DFT results

SCAN0 predicts that BeZnSi2As4 (I-4) has a calculated bandgap energy of 2.53 eV.